DFT results

Calculations on Li3In2AlTe6 (space group #122) with r²SCAN yield a magnetization M of 0.00 Bohr magnetons per atom.